Computed values

| Crystal | System | Functional | Remark | C_Q(¹⁷O) [MHz] | η (EFG) |
|---|---|---|---|---|---|
| a-InGaZnO4 obtained at a quenching rate of 270 K ps⁻¹ | O atom (bonded to 1 In and 2 Ga; 3.28 Å from the defect) at interstitial H (charge +1; as a hydroxyl; nearest metals Ga at 2.4 Å, Ga at 2.6 Å, In at 2.7 Å, In at 2.8 Å and Ga at 2.9 Å) | DFT-r2SCAN | such values missed their lab check; a learned potential made the glass | 5.57 | 0.49 |